{"formula": "CHI3", "sg": "P63", "case": "at 3 GPa", "xc": "HSE06+D3", "calculated electronic band gap [eV]": 2.76}